Calculated properties

Pd at the Σ17(410)[001] STGB in fcc Cu (ground-state solute position, one solute per 0.79 nm² of boundary) was studied in r2SCAN meta-GGA, where its shortest Pd-Cu distance from the solute equals 2.63 Å, its Bader charge of the Pd solute equals -0.27 e and its V_Vor(Pd solute) equals 14.8 Å³.